diamond cubic silicon, S–Ni complex (S_Si–Ni_i), charge 0, Cs symmetry by HSE06 at r2SCAN's lattice -> d(S–Ni) at the defect (64-atom host supercell, 1 k-point) 2.171 Å